Calculated properties

Task: estimate the r2SCAN+rVV10 result for a surface O atom (bonded to Ir, and to Si of the adsorbate; 0.8 Å above the adsorbate-free surface's top heavy atom) beside reacted trisilylamine (split into H4NSi3 (on Ir and O) and 5 × H (on Ir)) on Ir(111) slab with a p(2×2) array of O adatoms in threefold fcc positions (¼ monolayer) (coverage 0.98 × 10¹⁴ cm⁻²) (remark: other products may be lower).
Answer: bond length d(O-Ir) 2.06 Å and distance from surface O to the bonded Si atom of the adsorbate 1.61 Å